* monoclinic HfO₂(001) slab confined between the (001) faces of two TaN electrodes, model's only Ta atom bonded to five N in the electrode in a stack: PBEsol on r2SCAN geometries (remark: atoms' shifts narrowly missed their lab check; one small model of the interface; the stack has a lower, rebuilt form) initial-state Ta 4f binding-energy shift (relative to the mean line inside the electrode) -0.23 eV